SiYb (#63), uniaxial ε_[100] = +1.6%, ε_⊥ = 0
functional: r2SCAN+D3(BJ)
DOS near E_F (about ±0.2 eV): 0.310 states/eV per atom
E_strain: 1.977 meV per atom
longitudinal stress in uniaxial tension (+) or compression (−): 1.736 GPa

alpha-SnO (P4/nmm), -3% biaxial strain in the (001) plane
functional: PBE+D3(BJ)
DOS near E_F (about ±0.2 eV): 0.074 states/eV per atom
E_strain: 17.69 meV per atom
⟨σ_∥⟩ (tension positive): -5.412 GPa

BaNbO3 (#221), P = 20 GPa
functional: rSCAN
DOS near E_F (about ±0.2 eV): 0.219 states/eV per atom

NbS4V (#65)
functional: GGA-PBE
DOS near E_F (about ±0.2 eV): 0.698 states/eV per atom
spin polarization near the Fermi level: 26.77 %
maximum atom-resolved spin moment: 0.924 μB